chromium sulfide bromide, 2D sheet, uniaxially strained in-plane by -1.2%, normal to a shortest lattice vector by WC → E$_{vac}$ − E$_{VBM}$ 5.9 eV